Simulation summary

Al<sub>6</sub>Co<sub>8</sub>LiSi<sub>2</sub>Sr<sub>2</sub> (space group P4/mmm, no. 123)
functional: r²SCAN
mean specific surface energy of the Wulff polyhedron: 0.79 J/m^2
relative area of the most exposed facet family in the Wulff construction: 67 %
Wulff shape flatness: 4.4
elongation of the equilibrium morphology: 1
E<sub>form</sub> (5 nm NP): -0.302 eV per atom

Pt (space group P63/mmc)
functional: LDA
crystal density: 21.89 g/cm3
energy relative to competing phases: 33 meV/atom
total density of states (TDOS) at E<sub>F</sub>: 1.83 per eV per atom
measured: Pt (Fm-3m): density 21.45 g/cm³ (pure)